Crystal, Symmetry, System, Method, Remark, Result
LaMnSiN, P4/nmm, -, LDA, -, total magnetic moment per atom 0.28 μB/atom
Cs4SnO4, C2/m, -, PBEsol, -, average electron effective mass 0.41 mₑ
KTi2PbO6, C2/c, -, r2SCAN, -, cell volume per atom 15.8 Å³ per atom
HgSbTe2, Amm2, -, PBEsol, -, formation energy per atom -0.04 eV/atom
Co8Fe4SnSi3, Pm-3m, -, r2SCAN, -, cell volume per atom 11.6 Å³ per atom
Y2Zn2In, P4/mbm, -, PET-OMat-S (machine-learned potential), -, K0 62 GPa
Sc5PSe4, I4/m, +0.8% [100] uniaxial strain, PBEsol, -, DOS near EF (about ±0.2 eV) 0.510 states/eV per atom; E_strained − E_unstrained 0.518 meV atom⁻¹; tension-positive uniaxial stress 1.105 GPa
Pt4CoAl5, P4/mmm, +3% shear deformation between [001] and [100], LDA, -, DOS near EF (about ±0.2 eV) 0.429 states/eV per atom
SrAu3Pb, P4/nmm, -, PBEsol, -, elastic modulus C33 122.7 GPa; elastic modulus C44 14.40 GPa; ν_VRH 0.414
Co6NiPd, Pm, -, HSE06, -, total magnetic moment per atom 1.55 μB/atom
Ba2CoAgN, P4/mmm, -, HSE06, -, K0 59 GPa
Cd5PbS5Te, P3m1, -, PBEsol, without LO-TO splitting, ω_max(Γ) 295 1/cm
C22H32Te4, P-1, -, PBEsol+D3, -, average electron effective mass 2.56 mₑ
Ta6WSi, Pm-3, -, SevenNet-0 (machine-learned potential), -, VRH shear modulus G 57.36 GPa; Young's modulus (Voigt–Reuss–Hill average) 157.9 GPa; elastic modulus C11 318.8 GPa; elastic modulus C12 160.0 GPa; elastic modulus C44 46.05 GPa; ν_VRH 0.376
Co3PtCu4, P2/m, -, OFR2, -, total magnetic moment per atom 0.68 μB/atom
Ba2SeH2, I4/mmm, +0.8% [100] uniaxial strain, ωB97X, -, computed band gap Eg 7.60 eV
Sc5As4Se, Immm, -, LDA, doubtful: it includes the strain energy of another functional's geometry, formation energy per atom -1.59 eV/atom
Ca3PtPd8, R-3m, -, r2SCAN+SOC, -, cell volume per atom 18.2 Å³ per atom
Sn3Zn3Se5Te, P3m1, -, r2SCAN, -, cell volume per atom 30.7 Å³ per atom
VPt2S2Se4, P-3m1, ferromagnetic, r2SCAN+D3(BJ), -, formation energy per atom -0.60 eV/atom
Ba3Y4O9, R3, "under biaxial strain of +2% in the (10-10) plane, other dimensions fixed", PBEsol, -, average electron effective mass 0.50 mₑ
Ti5Mo3, P4/mmm, -1.5% [001] uniaxial strain, PBEsol, -, cell volume per atom 15.7 Å³ per atom
Ta3Co, Cmmm, under 8 GPa, MGGAC, -, DOS near EF (about ±0.2 eV) 0.988 states/eV per atom; mean Fermi velocity ⟨vF⟩ 3.261 10⁵ m/s
Nb2Co2GaBi, I-42d, -, PBEsol, -, computed lowest direct bandgap 0.920 eV